First-principles data

HSE06-D3(BJ)//r²SCAN+rVV10 with a ωB97M-V cluster correction run on Si(100)-(2×1), with one H on each dimer atom, reaction Si-H* + SiH2(NHtBu)2 → Si-NHtBu* + SiH3(NHtBu) (ligand's swap with surface hydrogen), 1.18 nm² cell (remark: not checked against measurements) finished: activation barrier (from the adsorbed state) = 1.53 eV, transition-state energy (relative to the separated reactants) = 0.86 eV, reverse barrier (from the adsorbed products) = 1.30 eV, overall barrier (largest rise from any state to a later one, desorption included) = 1.53 eV
HSE06-D3(BJ)//r²SCAN+rVV10 with a CCSD(T) cluster correction run on α-quartz SiO2 (10-10) slab, vicinal silanol coverage 7.6 nm⁻², etch step (*O)3Si(OH) + HF(g) + NH3(g) → (*O)2SiF(OH) + *OH + NH3(g) (HF breaking the Si-O back bond, with NH3 as the proton's relay), 1.31 nm² cell (remark: r2SCAN+rVV10 missed its lab check on barriers; a higher saddle may lie on the way; a proton is already shared or passed in the adsorbed state) finished: activation barrier (from the adsorbed state) = 1.91 eV
rev-vdW-DF2//r²SCAN+rVV10 run on dimerized Si0.5Ge0.5(100)-(2×1) with all dimer atoms singly capped by hydrogen, etch step (*Ge)(*Si)(*SiH)GeH + H2O(g) → (*Ge)(*SiH)GeH(OH) + *SiH (H2O breaking the Ge-Si back bond), at the Ge that starts bonded to H at 1.54, Si at 2.40, Si at 2.46 and Ge at 2.44 Å, whose 2.40 Å bond breaks, 1.22 nm² cell (remark: r2SCAN+rVV10 missed its lab check on barriers; one random arrangement of the alloy) finished: activation barrier (from the adsorbed state) = 1.75 eV, transition-state energy (relative to the separated reactants) = 1.53 eV, reverse barrier = 0.94 eV, overall barrier (largest rise from any state to a later one) = 1.75 eV
rev-vdW-DF2//r²SCAN+rVV10 run on β-Si3N4 (0001) surface with NH2 and NH densities of 6.0 and 6.0 nm⁻², respectively, reaction N-SiH2(NEt2)* + NH2 → N-SiH(NH2)(NEt2)* + H (ligand's substitution by a radical; following N-H* + SiH2(NEt2)2 → N-SiH2(NEt2)* + HNEt2; the grafted Si is bonded to one NH of the surface), 1.50 nm² cell (remark: not checked against measurements; a barrierless path may exist; a higher saddle may lie on the way; a lower path may exist; an electron probably moves on adsorption; the surface has already gained unpaired spins) finished: activation barrier (from the adsorbed state) = 0.51 eV
RPBE//r²SCAN+rVV10 run on Ge(111), with one H on each top Ge atom, etch step (*Ge)GeH(OH)2 + HCl(g) → *GeH + GeHCl(OH)2(g) (HCl breaking the last Ge-Ge back bond), 1.25 nm² cell (remark: r2SCAN+rVV10 missed its lab check on barriers) finished: activation barrier (from the adsorbed state) = 1.62 eV, transition-state energy (relative to the separated reactants) = 1.54 eV, reverse barrier (from the adsorbed products) = 1.83 eV
PBE0-D3(BJ) on r²SCAN+rVV10 geometries run on GeSe (amorphous), reaction Ge-Se + NH3 → Ge-NH2 + H-Se of one molecule with one Ge-Se bond, at the bond with the lowest transition state found (remark: barely checked against measurements; a learned potential made the glass; probably about 0.2 eV too low, to judge by coupled cluster on molecules) finished: activation barrier (from the molecule's lowest state beside the bond) = 1.56 eV
ωB97M-V//r²SCAN+rVV10 run on HfF4 (100), ligand transfer F* + Al(CH3)3 → CH3* + AlF(CH3)2, which hands CH3 to a top Hf atom (originally bonded to 6 F; already with 2 CH3 in place of as many F), 1.52 nm² cell (remark: r2SCAN+rVV10 missed its lab check on barriers; a higher saddle may lie on the way; a lower path may exist; the barrier may be largely the molecule's release from another site; the saddle covers only part of the step; the saddle may be that of another motion) finished: activation barrier (from the adsorbed state) = 1.77 eV, transition-state energy (relative to the separated reactants) = 0.39 eV
r²SCAN+rVV10 run on clean AlN(10-10) surface, reaction N2H4(g) → N2H3* + H* (dissociative adsorption; N2H3 goes to the Al atom and H to the N atom) at two top atoms that face each other across a trough (bare Al and bare N), 1.23 nm² cell (remark: this method missed its lab check on barriers) finished: activation barrier (from the adsorbed state) = 0.07 eV, transition-state energy (relative to the separated reactants) = -2.70 eV, reverse barrier = 0.68 eV